We ran rev-vdW-DF2 on CH₃CHO on Pt(111) and found that its d_min(C–Pt), adsorbate C to surface Pt is 2.09 Å, its d_min(O–Pt), adsorbate O to surface Pt is 2.18 Å, its d_C–H of the adsorbed species is 1.10 Å, its C–C bond distance in the adsorbate is 1.51 Å and its d_C–O of the adsorbed species is 1.39 Å. When the lutetium-vacancy pair (Lu_Hf–V_O) in m-HfO₂ (charge 0, spin 1/2, on the O site with 3 Hf at a mean 2.08 Å, about C1 symmetry, nucleus: Hf with 7 O at 2.04 to 2.25 Å, 3.38 Å from the atom with the most spin) is calculated with DD-PBE0 on HSE06 geometries, the local spin population from Voronoi analysis is 0.005 electrons. When the calcium-vacancy pair (Ca_Ga–V_O) in monoclinic Ga₂O₃ (charge +3, spin 1, on the Ga site with 4 O at a mean 1.84 Å and the O site with 3 Ga at a mean 1.91 Å, about C1 symmetry, nucleus: Ga with 4 O at 1.83 to 1.85 Å, 3.32 Å from the atom with the most spin) is calculated with HSE06, the nuclear quadrupole coupling constant (NQCC) of gallium-69 is 15.8 MHz, the quadrupolar asymmetry parameter ηQ is 0.81, the local spin population from Voronoi analysis is -0.004 electrons, the PAW-sphere s spin population of the atom is -0.002 electrons, the site-projected net spin of p character (PAW sphere) is -0.003 electrons and the d-orbital spin population in the atom's PAW sphere is 0.001 electrons. When As substituting for Ga at the Ga core of a 90° Shockley partial in cubic GaP in F4̄3m (Burgers vector 1/6⟨112⟩, line along ⟨110⟩, glide plane (111), core structure: glide set, with the double-period reconstruction, one defect per 15.4 Å of line) is calculated with r²SCAN, the nearest-neighbour distance of As in the bulk, charge state +1 is 2.44 Å, the Löwdin atomic charge on As in the bulk (q = +1) is 0.32 e and the local magnetic moment of As in the bulk host, charge state +1 (Hirshfeld partitioning) is 0.10 μB. We ran r²SCAN on a Ga atom (bonded to 5 O; 2.77 Å from the defect) (the higher in coupling of 2 such) at interstitial H (charge +1; as a hydroxyl; nearest metals Ga at 2.3 Å, In at 2.6 Å, Ga at 2.8 Å, Ga at 2.8 Å and Ga at 2.9 Å) in amorphous In-Ga-Zn oxide (In:Ga:Zn = 1:2:1) (remark: such values missed their lab check; a learned potential made the glass) and found that its ⁷¹Ga quadrupolar coupling constant C_Q is -20.1 MHz and its ηQ is 0.64. We ran r2SCAN+rVV10 on the band of the symmetric Ge-H stretch of GeH3 bonded to Ge (mixed with the symmetric Ge-H stretch of GeH3 bonded to Si; one mode per cell) at the reacting site after the step Ge2H6(g) → GeH3* + GeH3* (at two bonded surface atoms (bare Si and bare Ge)) on H/Si(110) (H-capped everywhere but the reacting site) (1.3 nm² surface cell) (remark: the product may have lower forms) and found that its average length of the stretching bonds is 1.531 Å, its longitudinal interatomic force constant (Cartesian IFC) of the bond is 15.6 eV/Å² and its contrib. of named motion to band is 76 %. When an O atom (bonded to 2 In and 2 Zn; 3.42 Å from the defect) at interstitial H (charge -1; as a hydroxyl; nearest metals Zn at 2.5 Å, In at 2.7 Å, Zn at 2.7 Å, Zn at 2.8 Å and In at 3.1 Å) in amorphous In-Ga-Zn-O (In:Ga:Zn = 2:1:3) is calculated with r²SCAN (remark: not checked against measurements; a learned potential made the glass; metals trap two of the electrons, and in HSE06 such forms are almost never as stable as charge +1; includes a lasting rearrangement of the glass; without the cell's charged background, about 0.2 eV higher per unit of positive charge; with the core hole its sign may differ), the O 1s binding energy shift in the initial-state approximation, relative to the O mean in the pristine film is -0.28 eV and the initial-state ΔBE(O 1s) vs. the same atom without the defect is -0.12 eV. When a Ga atom (neighbours O at 1.80, 1.83, 1.85 and 1.86 Å; nearest metal Ga at 3.12 Å; 4.22 Å from the defect) at an O vacancy holding one H (charge 0; as H on metal; the missing O was bonded to 3 Ga and 1 Zn; nearest metals Ga at 1.6 Å, Ga at 1.9 Å, Ga at 2.0 Å, Zn at 2.6 Å and Ga at 3.5 Å) in amorphous Ga-Zn oxide (Ga:Zn = 5:1) is calculated with r²SCAN (remark: a learned potential made the glass; this form is never the stable one in HSE06), the integrated s spin density within the atom's PAW sphere is 0.005 electrons, the spin-up minus spin-down p occupancy of the atom's PAW sphere is 0.004 electrons and the d-orbital spin population in the atom's PAW sphere is 0.001 electrons. We ran rev-vdW-DF2 on an ordered monolayer of the thiol C6H6S (R-SH → RS* + ½ H2, R = phenyl) on bare (100)-oriented ZrN surface (surface density 3.18 molecules per nm², 1 in each cell) (remark: this kind of calculation missed its lab check; such changes were mostly too negative) and found that its work function change upon coating is 0.83 eV. When vacancy-mediated beryllium diffusion in cubic NiAl in Pm3̄m (occupying the Ni lattice site, associated with a missing Ni atom) is calculated with optB86b-vdW on r2SCAN geometries (remark: the same calculation in r2SCAN missed its lab check; an upper bound), the Q at fixed vacancy concentration is 2.27 eV. We ran PBEsol ΔSCF on r2SCAN+rVV10 geometries on an N atom (in C4H13N2Si; bonded to 2 C and Si; accepting an H bond from N; one of 2 alike) of the adsorbed product of the step N-H* + SiH(NMe2)3 → N-SiH(NMe2)2* + HNMe2 on AlN(101̄0) with 1 ML of NH₂ on Al and 1 ML of H on N (1 ML = one per top-layer atom of that element) (coverage 1.08 × 10¹⁴ cm⁻²) (remark: its lab check passed, but had no case like this; the product may have lower forms) and found that its N 1s BE (vs. E_vac of the adsorbate-free surface, one-point calibration to experiment) is 402.74 eV and its N 1s relative binding energy (substrate line set to zero) is 1.80 eV. When HCl-covered Cu₂O(111) (9.7 HCl/nm², initially bare) (1.24 nm² supercell) is calculated with r2SCAN+rVV10 (remark: a rebuilt layer, which a real surface needn't reach), the pre-modification mean Bader charge of surface O that becomes bonded to 1 added H is -1.11 e, the mean net atomic charge (Bader) after modification, surface O with 1 added H neighbors is -1.21 e, the starting mean length of the surviving O–Cu back bonds at surface O to which 1 added H will be bonded is 1.837 Å and the mean d(O–Cu) of intact back bonds, post-modification, surface O with 1 added H is 1.883 Å. When the reaction MoBr4* + Si* → MoBr3* + SiBr* on Si-terminated Mo3Si(110) precovered with 17.7 Si per nm² (1.35 nm² cell) is calculated with harmonic transition-state theory on r2SCAN+rVV10//rev-vdW-DF2 (remark: the same calculation in rev-vdW-DF2 missed its lab check on clean surfaces' barriers; the surface itself rearranges; an adsorbed state may be short-lived; the barrier may be too high, as the path starts above the reactants' lowest state; the search may have missed a lower arrangement of the layer; a lower path, on which other bonds change too, may exist; the barrier may be too low, as DFT didn't follow the whole path; DFT didn't follow the whole path), the log₁₀(k_−1/s⁻¹), reverse step, per site with θ = 1 for each reacting adsorbate, T = 300 °C is -11.1. We ran LAK on r2SCAN geometries on F-43m AlP containing 7.6×10²⁰ cm⁻³ of Ge_Al defects (3.12% of Al sites) (neutral dopants arranged periodically, fixed undoped r2SCAN cell, without spin-orbit interaction) (remark: not checked against measurements; dopant states pin the Fermi level, so the carrier count is an estimate) and found that its height of the Fermi level above the conduction band bottom for rigid-band doping of the pure crystal to the same free-electron density is 0.137 eV and its Fermi-level DOS of the undoped crystal in the rigid-band approximation (RBA) at the same electron density n is 2.1e+21 per eV per cm³. When Feᵢ migration in tetragonal Nb₄N₃ in I4/mmm is calculated with r²SCAN (remark: not checked against measurements), the barrier to long-range 3D migration is 2.89 eV and the highest saddle-point energy along the Fe diffusion path relative to bulk Fe is 6.52 eV. We ran HSE06 ΔSCF on r2SCAN geometries on the yttrium-hydrogen pair (Y_La–Hᵢ) in hexagonal La₂O₃ in P3̄m1 (charge +1, atom: O with 1 H at 0.98 Å, 5 La at 2.71 to 2.93 Å, 1 O at 2.87 Å and 1 Y at 3.09 Å, 1.0 Å from the defect) (remark: such values missed their lab check) and found that its O 1s BE shift referenced to the same crystallographic site in the pristine host is 2.78 eV and its O 1s core-level shift with respect to the site-averaged pristine bulk value is 2.52 eV.